Calculated properties

Compound & Space group & Theory & Cell volume per atom [Å3/atom] \\
\hline
trigonal Ti$_3$TaTl$_2$C$_2$ & P3m1 & HISS+SOC & 14.9 \\